CuMn5Te8 (F-43m, No. 216) by r2SCAN+rVV10 => spin contribution to the total magnetic moment with SOC 20.11 μB per formula unit
La5Pt2 (C2/c) by r²SCAN => spin contribution to the total magnetic moment with SOC 0.54 μB per formula unit
La10Bi3Sb3 (P-62m, No. 189) by r2SCAN+rVV10 => spin contribution to the total magnetic moment with SOC 3.39 μB per formula unit
Ti6PtGa (Pm-3, No. 200) by r²SCAN => spin contribution to the total magnetic moment with SOC 0.63 μB per formula unit
La5Au2Zn (I4/mcm, No. 140) by r²SCAN => spin contribution to the total magnetic moment with SOC 0.80 μB per formula unit
Zr5B2Te (I4/mcm, No. 140) by r²SCAN => spin contribution to the total magnetic moment with SOC 0.76 μB per formula unit
Cs2KPa2O7 (I4/mmm, No. 139) by r²SCAN => spin contribution to the total magnetic moment with SOC 0.00 μB per formula unit
ThGa (Pnma, No. 62) by r²SCAN => spin contribution to the total magnetic moment with SOC 0.31 μB per formula unit
Tl2Np3TeO12 (P-1, No. 2) by r2SCAN+U => spin contribution to the total magnetic moment with SOC 2.80 μB per formula unit
Sr8CaCu4Re3O24 (Pm-3m) by r2SCAN+U => spin contribution to the total magnetic moment with SOC 1.00 μB per formula unit
Ta2Co3Si (P63/mmc, No. 194) by r²SCAN => spin contribution to the total magnetic moment with SOC 0.27 μB per formula unit
FrHgF5 (Imma, No. 74) by r²SCAN => spin contribution to the total magnetic moment with SOC 0.07 μB per formula unit